Li2MgPb (F-43m) | DFT (PBEsol) | density 5.08 g/cm³ | states at Fermi level 0.13 per eV per atom
thorium nitride bromide (ThNBr) (P4/nmm) | r2SCAN+D4 | density 8.41 g/cm³ | energy above competing phases -335 meV/atom
Co2NiBe2B (P-3m1) | r2SCAN meta-GGA | density 7.05 g/cm³ | cohesive energy 4.94 eV/atom | states at Fermi level 0.23 per eV per atom
NaH2Se(SeH) (P21) | r2SCAN meta-GGA | density 2.58 g/cm³ | energy above competing phases 34 meV/atom | cohesive energy 2.52 eV/atom
KBaP (P-62m) | r2SCAN meta-GGA | density 3.49 g/cm³ | energy above competing phases 62 meV/atom | cohesive energy 2.92 eV/atom
neodymium dititanate (Nd2Ti2O7) (P21) | r2SCAN meta-GGA | density 6.04 g/cm³ | energy above competing phases -31 meV/atom; vs measured: Nd2Ti2O7 (P21/m): density 5850 kg/m³, or 5.85 g/cm³
Pb2SICl (Pnma) | r2SCAN+rVV10 | density 6.36 g/cm³ | energy above competing phases 27 meV/atom | cohesive energy 3.31 eV/atom
TlBa2TeO6 (Fm-3m) | r2SCAN meta-GGA | density 7.42 g/cm³ | energy above competing phases 19 meV/atom | cohesive energy 4.52 eV/atom | states at Fermi level 0.10 per eV per atom
molybdenum dichloride dioxide (MoO2Cl2) (Fmm2) | r2SCAN+rVV10 | density 3.17 g/cm³ | energy above competing phases -36 meV/atom | cohesive energy 4.52 eV/atom; vs measured: MoO2Cl2 (phase not stated): density 3.31 g/cm³ (290 K)
BaGa (Pm-3m) | r2SCAN meta-GGA | density 4.95 g/cm³ | energy above competing phases 125 meV/atom | cohesive energy 2.80 eV/atom | states at Fermi level 0.04 per eV per atom
ZrTe3 (Pmmn) | r2SCAN+D4 | density 6.50 g/cm³ | energy above competing phases -5 meV/atom | states at Fermi level 0.30 per eV per atom; vs measured: ZrTe3 (P21/m): density 6970 kg/m³
K2MgSnSe4 (I-42m) | r2SCAN+rVV10 | density 4.06 g/cm³ | energy above competing phases -22 meV/atom | cohesive energy 3.42 eV/atom
Pt2ZnIn2Sn (P-4m2) | r2SCAN meta-GGA | density 10.73 g/cm³ | energy above competing phases 25 meV/atom | cohesive energy 4.02 eV/atom | states at Fermi level 0.36 per eV per atom
NaPdGeH (P4/nmm) | r2SCAN meta-GGA | density 5.30 g/cm³ | cohesive energy 2.93 eV/atom | states at Fermi level 0.222 per eV per atom
ZnAlSbTe (Pmn21) | r2SCAN+rVV10 | density 4.95 g/cm³ | energy above competing phases 9 meV/atom | cohesive energy 3.06 eV/atom
CaCdGe (P4/nmm) | DFT (PBE) | density 5.14 g/cm³ | energy above competing phases 55 meV/atom | cohesive energy 2.58 eV/atom | states at Fermi level 0.22 per eV per atom
cubic calcium hexafluorozirconate | r2SCAN meta-GGA | density 2.62 g/cm³ | energy above competing phases 33 meV/atom | cohesive energy 5.74 eV/atom
elpasolite Cs2KAlF6 (Fm-3m) | r2SCAN meta-GGA | density 4.25 g/cm³ | energy above competing phases -40 meV/atom | cohesive energy 4.57 eV/atom
hexagonal GST124 (R-3m) | r2SCAN+rVV10 | density 6.33 g/cm³ | energy above competing phases 2 meV/atom | cohesive energy 2.91 eV/atom; vs measured: density 6.467 g/cm³ (stable, layered, calculated from lattice parameters)
BiThN (P4/nmm) | r2SCAN+rVV10 | density 10.29 g/cm³ | energy above competing phases 71 meV/atom | cohesive energy 5.96 eV/atom | states at Fermi level 0.20 per eV per atom
Ti3Nb (Cmcm) | r2SCAN meta-GGA | density 5.55 g/cm³ | energy above competing phases 59 meV/atom | cohesive energy 5.06 eV/atom | states at Fermi level 1.24 per eV per atom
CaTe3 (I4/mmm) | r2SCAN+rVV10 | density 5.44 g/cm³ | cohesive energy 3.33 eV/atom | states at Fermi level 0.189 per eV per atom
lithium metasilicate (Li2SiO3) (Ama2) | r2SCAN+rVV10 | density 2.12 g/cm³ | cohesive energy 5.41 eV/atom; vs measured: Li2SiO3 (Cmc21): density 2.52 g/cm³ (298 K)
Nb2CN (R-3m) | r2SCAN meta-GGA | density 7.94 g/cm³ | energy above competing phases 61 meV/atom | cohesive energy 7.25 eV/atom | states at Fermi level 0.29 per eV per atom
Ca3Rh2Ge3 (Cmcm) | r2SCAN meta-GGA | density 5.44 g/cm³ | energy above competing phases 31 meV/atom | cohesive energy 4.38 eV/atom | states at Fermi level 0.42 per eV per atom
ScNb3Ru4 (Im-3m) | r2SCAN meta-GGA | density 9.55 g/cm³ | cohesive energy 6.46 eV/atom | states at Fermi level 0.92 per eV per atom
Pd4S (P-421c) | r2SCAN+rVV10 | density 10.35 g/cm³ | energy above competing phases -11 meV/atom | cohesive energy 4.40 eV/atom | states at Fermi level 0.48 per eV per atom; vs measured: density 10.27 g/cm³ (single crystal, 298 K)
Bi2GeI2 (R-3m) | r2SCAN+rVV10 | density 6.70 g/cm³ | energy above competing phases 129 meV/atom | cohesive energy 2.56 eV/atom
Be2B3P7O24 (P2) | r2SCAN+rVV10 | density 2.73 g/cm³ | energy above competing phases 40 meV/atom | cohesive energy 5.82 eV/atom
CsCuIn2S4 (I-4m2) | r2SCAN meta-GGA | density 4.54 g/cm³ | energy above competing phases 32 meV/atom | cohesive energy 3.54 eV/atom
SrCd2In2 (I4/mmm) | DFT (PBEsol) | density 6.78 g/cm³ | states at Fermi level 0.41 per eV per atom
Sn2Br3Cl3 (R3) | r2SCAN+rVV10 | density 4.14 g/cm³ | energy above competing phases 42 meV/atom | cohesive energy 2.86 eV/atom